Q: What does r2SCAN give for LaCu9Sn4 (I4/mcm)?
A: The number of 5d electrons per lanthanum atom in filled states is 2.3, the La 5d-band center vs. EF (occupied states) is -2.59 eV, the number of 4f electrons per lanthanum atom in filled states is 0.2, the La 4f-band center vs. EF (occupied states) is -1.87 eV, the number of 3d electrons per copper atom in filled states is 9.8 and the Cu 3d-band center vs. EF (occupied states) is -3.49 eV.

Task: estimate the r2SCAN+rVV10 result for MnAu2(CN)8·8H2O (P-1, #2).
Answer: number of 3d electrons per manganese atom in filled states 5.2, normalized first moment of the occupied Mn 3d projected density of states about the VBM -1.63 eV, number of 5d electrons per gold atom in filled states 9.0, normalized first moment of the occupied Au 5d projected density of states about the VBM -7.00 eV, number of 2p electrons per carbon atom in filled states 2.6 and normalized first moment of the occupied C 2p projected density of states about the VBM -5.37 eV

Q: What does r2SCAN+rVV10 give for MoTe3SeBr (P-1, #2)?
A: The number of 4d electrons per molybdenum atom in filled states is 5.3, the normalized first moment of the occupied Mo 4d projected density of states about the VBM is -2.45 eV, the number of 5s electrons per tellurium atom in filled states is 1.9, the normalized first moment of the occupied Te 5s projected density of states about the VBM is -11.09 eV, the number of 5p electrons per tellurium atom in filled states is 3.9 and the normalized first moment of the occupied Te 5p projected density of states about the VBM is -3.04 eV.

Q: What does r2SCAN+U give for Zn2Mn(AsO4)2 (P-1, #2)?
A: The number of 3d electrons per zinc atom in filled states is 9.9, the normalized first moment of the occupied Zn 3d projected density of states about the VBM is -5.08 eV, the number of 3d electrons per manganese atom in filled states is 5.1, the normalized first moment of the occupied Mn 3d projected density of states about the VBM is -2.77 eV, the number of 4s electrons per arsenic atom in filled states is 0.5 and the normalized first moment of the occupied As 4s projected density of states about the VBM is -9.86 eV.

Task: estimate the r2SCAN result for Ni3PtAl4 (R3).
Answer: number of 3d electrons per nickel atom in filled states 8.9, Ni 3d-band center vs. EF (occupied states) -1.97 eV, number of 5d electrons per platinum atom in filled states 9.0, Pt 5d-band center vs. EF (occupied states) -4.47 eV, number of 3p electrons per aluminum atom in filled states 2.3 and Al 3p-band center vs. EF (occupied states) -4.18 eV

Q: What does r2SCAN+rVV10 give for BaPtCl4 (I-4m2)?
A: The number of 5p electrons per barium atom in filled states is 6.0, the normalized first moment of the occupied Ba 5p projected density of states about the VBM is -11.62 eV, the number of 5d electrons per platinum atom in filled states is 8.6, the normalized first moment of the occupied Pt 5d projected density of states about the VBM is -1.55 eV, the number of 3p electrons per chlorine atom in filled states is 5.5 and the normalized first moment of the occupied Cl 3p projected density of states about the VBM is -2.76 eV.

Task: estimate the r2SCAN+rVV10 result for K9O2Br3F (P-3m1, #164).
Answer: number of 3p electrons per potassium atom in filled states 5.9, K 3p-band center vs. EF (occupied states) -16.51 eV, number of 2p electrons per oxygen atom in filled states 5.4, O 2p-band center vs. EF (occupied states) -2.82 eV, number of 4p electrons per bromine atom in filled states 5.7 and Br 4p-band center vs. EF (occupied states) -6.13 eV

Q: What does r2SCAN give for La2RuIn (Amm2, #38)?
A: The number of 5d electrons per lanthanum atom in filled states is 2.1, the La 5d-band center vs. EF (occupied states) is -1.89 eV, the number of 4f electrons per lanthanum atom in filled states is 0.2, the La 4f-band center vs. EF (occupied states) is -1.74 eV, the number of 4d electrons per ruthenium atom in filled states is 7.4 and the Ru 4d-band center vs. EF (occupied states) is -2.14 eV.

Task: estimate the r2SCAN result for Y3Pd2Ga4 (C2/m).
Answer: number of 4p electrons per gallium atom in filled states 2.3 and Ga 4p-band center vs. EF (occupied states) -2.49 eV

Task: estimate the r2SCAN+U result for CrV(P2O7)2 (P1, #1).
Answer: number of 3d electrons per chromium atom in filled states 4.0, normalized first moment of the occupied Cr 3d projected density of states about the VBM -2.28 eV, number of 3d electrons per vanadium atom in filled states 2.8, normalized first moment of the occupied V 3d projected density of states about the VBM -5.39 eV, number of 3p electrons per phosphorus atom in filled states 1.1 and normalized first moment of the occupied P 3p projected density of states about the VBM -6.36 eV

Q: What does r2SCAN give for YTiGe (I4/mmm)?
A: The number of 4p electrons per germanium atom in filled states is 3.3 and the Ge 4p-band center vs. EF (occupied states) is -2.38 eV.

Task: estimate the r2SCAN result for MgPd9Ga2 (P4/mmm).
Answer: number of 4d electrons per palladium atom in filled states 9.3, Pd 4d-band center vs. EF (occupied states) -2.65 eV, number of 4s electrons per gallium atom in filled states 1.2, Ga 4s-band center vs. EF (occupied states) -6.42 eV, number of 4p electrons per gallium atom in filled states 2.0 and Ga 4p-band center vs. EF (occupied states) -3.84 eV

Task: estimate the r2SCAN result for Co2RhSn3 (Cmmm, #65).
Answer: number of 5p electrons per tin atom in filled states 2.7 and Sn 5p-band center vs. EF (occupied states) -3.71 eV

Task: estimate the r2SCAN result for BaGa2Sb2O7 (R32, #155).
Answer: number of 5s electrons per antimony atom in filled states 1.4, normalized first moment of the occupied Sb 5s projected density of states about the VBM -5.73 eV, number of 5p electrons per antimony atom in filled states 1.6, normalized first moment of the occupied Sb 5p projected density of states about the VBM -2.94 eV, number of 2p electrons per oxygen atom in filled states 5.0 and normalized first moment of the occupied O 2p projected density of states about the VBM -2.38 eV

Task: estimate the r2SCAN result for Sr2GaAsN (P21/m, #11).
Answer: number of 4p electrons per arsenic atom in filled states 4.2, As 4p-band center vs. EF (occupied states) -3.11 eV, number of 2p electrons per nitrogen atom in filled states 4.6 and N 2p-band center vs. EF (occupied states) -2.97 eV

Q: What does r2SCAN+rVV10 give for TlAgCa2Cl6 (R3, #146)?
A: The number of 6s electrons per thallium atom in filled states is 2.0, the normalized first moment of the occupied Tl 6s projected density of states about the VBM is -3.08 eV, the number of 6p electrons per thallium atom in filled states is 0.8, the number of 4d electrons per silver atom in filled states is 9.9, the normalized first moment of the occupied Ag 4d projected density of states about the VBM is -1.19 eV and the number of 3p electrons per chlorine atom in filled states is 5.7.

Task: estimate the r2SCAN+rVV10 result for C27H33N3O5 (P1, #1).
Answer: number of 2p electrons per carbon atom in filled states 2.7, normalized first moment of the occupied C 2p projected density of states about the VBM -5.63 eV, number of 1s electrons per hydrogen atom in filled states 0.6, normalized first moment of the occupied H 1s projected density of states about the VBM -5.82 eV, number of 2p electrons per oxygen atom in filled states 4.6 and normalized first moment of the occupied O 2p projected density of states about the VBM -4.42 eV

Task: estimate the r2SCAN result for Mg4PdAg5 (C2/m, #12).
Answer: number of 4d electrons per palladium atom in filled states 9.7, Pd 4d-band center vs. EF (occupied states) -2.86 eV, number of 4d electrons per silver atom in filled states 9.9 and Ag 4d-band center vs. EF (occupied states) -5.22 eV

Q: What does r2SCAN+rVV10 give for Cs8AmO6 (R-3, #148)?
A: The number of 2p electrons per oxygen atom in filled states is 5.2 and the normalized first moment of the occupied O 2p projected density of states about the VBM is -2.18 eV.

Task: estimate the r2SCAN result for SrIr2GaSi (P4/nmm).
Answer: number of 5d electrons per iridium atom in filled states 8.3, Ir 5d-band center vs. EF (occupied states) -3.05 eV, number of 4s electrons per gallium atom in filled states 1.2, Ga 4s-band center vs. EF (occupied states) -6.91 eV, number of 4p electrons per gallium atom in filled states 2.1 and Ga 4p-band center vs. EF (occupied states) -3.77 eV

Task: estimate the r2SCAN result for Pr2Ta2O7Cl2 (C2/m, #12).
Answer: number of 3p electrons per chlorine atom in filled states 5.4 and normalized first moment of the occupied Cl 3p projected density of states about the VBM -1.46 eV

Q: What does r2SCAN+rVV10 give for Np(HPO3)2 (C2/m, #12)?
A: The number of 3p electrons per phosphorus atom in filled states is 1.4, the normalized first moment of the occupied P 3p projected density of states about the VBM is -6.52 eV, the number of 2p electrons per oxygen atom in filled states is 4.9 and the normalized first moment of the occupied O 2p projected density of states about the VBM is -3.97 eV.

Task: estimate the r2SCAN result for Na3Li3MgCl8 (R-3m, #166).
Answer: number of 3p electrons per chlorine atom in filled states 5.8 and normalized first moment of the occupied Cl 3p projected density of states about the VBM -1.07 eV

Q: What does r2SCAN give for Sr2InReN4 (P-1, #2)?
A: The number of 2p electrons per nitrogen atom in filled states is 4.2 and the normalized first moment of the occupied N 2p projected density of states about the VBM is -2.98 eV.

Task: estimate the r2SCAN result for FeRh4Zn2Ge (P4/mmm, #123).
Answer: number of 4s electrons per germanium atom in filled states 1.4, Ge 4s-band center vs. EF (occupied states) -10.01 eV, number of 4p electrons per germanium atom in filled states 2.9 and Ge 4p-band center vs. EF (occupied states) -4.85 eV

Task: estimate the r2SCAN result for Ca6Au2Ga (Fmmm, #69).
Answer: number of 5d electrons per gold atom in filled states 9.8, Au 5d-band center vs. EF (occupied states) -4.70 eV, number of 4s electrons per gallium atom in filled states 1.7, Ga 4s-band center vs. EF (occupied states) -5.78 eV, number of 4p electrons per gallium atom in filled states 3.5 and Ga 4p-band center vs. EF (occupied states) -1.20 eV

Q: What does r2SCAN give for V2NiIr9 (P4/mmm)?
A: The number of 3d electrons per vanadium atom in filled states is 3.8, the V 3d-band center vs. EF (occupied states) is -2.61 eV, the number of 3d electrons per nickel atom in filled states is 8.7, the Ni 3d-band center vs. EF (occupied states) is -2.02 eV, the number of 5d electrons per iridium atom in filled states is 7.9 and the Ir 5d-band center vs. EF (occupied states) is -3.68 eV.

Task: estimate the r2SCAN+rVV10 result for K3Y3ZrTe8 (R-3m, #166).
Answer: number of 3p electrons per potassium atom in filled states 6.0, normalized first moment of the occupied K 3p projected density of states about the VBM -13.97 eV, number of 4d electrons per yttrium atom in filled states 1.8, number of 4d electrons per zirconium atom in filled states 2.6, number of 5s electrons per tellurium atom in filled states 1.7 and normalized first moment of the occupied Te 5s projected density of states about the VBM -10.35 eV

Q: What does r2SCAN+U+rVV10 give for PbFeBrCl4 (P-1, #2)?
A: The number of 6s electrons per lead atom in filled states is 2.0, the normalized first moment of the occupied Pb 6s projected density of states about the VBM is -6.06 eV, the number of 6p electrons per lead atom in filled states is 1.3, the number of 3d electrons per iron atom in filled states is 5.8, the normalized first moment of the occupied Fe 3d projected density of states about the VBM is -5.75 eV and the number of 4p electrons per bromine atom in filled states is 5.4.

Q: What does r2SCAN+U give for CoMnRuO6 (P42nm, #102)?
A: The number of 3d electrons per cobalt atom in filled states is 7.1, the Co 3d-band center vs. EF (occupied states) is -3.10 eV, the number of 3d electrons per manganese atom in filled states is 4.8, the Mn 3d-band center vs. EF (occupied states) is -4.85 eV, the number of 4d electrons per ruthenium atom in filled states is 5.7 and the Ru 4d-band center vs. EF (occupied states) is -4.00 eV.

Task: estimate the r2SCAN result for Y2Pt3Si5 (Ibam, #72).
Answer: number of 4d electrons per yttrium atom in filled states 2.2, Y 4d-band center vs. EF (occupied states) -3.32 eV, number of 5d electrons per platinum atom in filled states 8.9, Pt 5d-band center vs. EF (occupied states) -5.09 eV, number of 3p electrons per silicon atom in filled states 2.9 and Si 3p-band center vs. EF (occupied states) -4.68 eV

Q: What does r2SCAN give for SrCu3Au2 (P6/mmm, #191)?
A: The number of 3d electrons per copper atom in filled states is 9.8, the Cu 3d-band center vs. EF (occupied states) is -2.73 eV, the number of 5d electrons per gold atom in filled states is 9.8 and the Au 5d-band center vs. EF (occupied states) is -5.06 eV.